- InGaSb2 in P3m1: PBE volume 33.3 Å³ per atom
- W3MoO12 in P4mm, -0.75% biaxial strain in the (001) plane: PBEsol (remark: doubtful) energy relative to the unstrained cell 2.383 meV/atom